First-principles data

Q: What does DFT (r2SCAN) give for Nb4SnC2As (space group P-6m2)?
A: The mean imaginary part of the interband dielectric function from 800 to 2500 nm is 39.

Q: What does DFT (r2SCAN) give for Pd3Au2Zn (space group Cmmm)?
A: The mean imaginary part of the interband dielectric function from 800 to 2500 nm is 26.

Q: What does DFT (r2SCAN) give for PtAg6Au (space group P4/mmm)?
A: The mean imaginary part of the interband dielectric function from 800 to 2500 nm is 32.

Q: What does DFT (r2SCAN) give for Nb2Ru5Ir (space group Pbam)?
A: The mean imaginary part of the interband dielectric function from 800 to 2500 nm is 48.

Task: estimate the DFT (r2SCAN) result for LaRh3SiB (space group Cmcm).
Answer: mean imaginary part of the interband dielectric function from 800 to 2500 nm 24

Q: What does DFT (r2SCAN) give for La2MgIr4Ge3 (space group P-4m2)?
A: The mean imaginary part of the interband dielectric function from 800 to 2500 nm is 25.

Task: estimate the DFT (r2SCAN) result for SrAu11Zn (space group C2/m).
Answer: mean imaginary part of the interband dielectric function from 800 to 2500 nm 41

Q: What does DFT (r2SCAN) give for ordered Hf0.8Zr0.2Ru (space group P4/mmm)?
A: The mean imaginary part of the interband dielectric function from 800 to 2500 nm is 27.